* MgZn3O4 in Cm, +1.5% biaxial strain in the (001) plane: DFT (PBE) harmonic mean of the directional hole effective masses 0.631 m0, E_strain 2.809 meV/atom, avg. in-plane stress (+ = tension) 2.521 GPa
* tetragonal HfSnO4 in P-4m2, at a pressure of 3 GPa: revTPSS harmonic mean of the directional hole effective masses 1.507 m0
* monoclinic InGaAl2O6 in Cm, (010) in-plane biaxial strain of -1.5%: DFT (PBEsol) harmonic mean of the directional hole effective masses 3.024 m0, E_strain 5.533 meV/atom, avg. in-plane stress (+ = tension) -5.239 GPa
* rhombohedral Pb2ZrTiO6 in R3m: vdW-DF-C09 harmonic mean of the directional hole effective masses 0.646 m0